* SrLa2O2 in I4/mmm: r2SCAN+rVV10 energy of formation -2.45 eV per atom
* ThCuPO in P4/nmm: r2SCAN meta-GGA shear modulus 81 GPa, Young's modulus 204 GPa
* trigonal ScHf8Sn3B12 in P-3m1: r2SCAN meta-GGA density 10.33 g/cm³, energy above competing phases 42 meV/atom, cohesive energy 6.70 eV/atom, states at Fermi level 0.20 per eV per atom
* beta-germanium nitride: HSE06 hybrid DFT net moment 0.00 μB per atom
* MgCd3O4 in Cmmm: r2SCAN meta-GGA shear modulus 62 GPa, Young's modulus 163 GPa
* cubic LuNi4Sn in F-43m: r2SCAN meta-GGA bulk modulus 159 GPa
* NbSb31O48 in P1: r2SCANh volume 17.0 Å³ per atom
* CaAg3F6 in Cmmm, (021) surface: r2SCAN meta-GGA surface energy 0.29 J/m²
* hexagonal NaBaSb in P-62m: r2SCAN meta-GGA density 4.39 g/cm³, energy above competing phases -76 meV/atom, cohesive energy 2.96 eV/atom
* Ti8Pt8Si7Sb in F-43m: GGA-PBEsol mean surface energy of the equilibrium shape 1.69 J/m², flatness of the equilibrium shape 1, elongation of the equilibrium shape 1, sphericity of the equilibrium shape 0.90, formation energy of a 5 nm particle -0.689 eV per atom
* monoclinic Sc4Ta4SiC6 in P2/m: r2SCAN meta-GGA net moment 0.00 μB per atom
* tetragonal Zr8Rh4PdCu3Sn8 in P-4: r2SCAN meta-GGA bulk modulus 127 GPa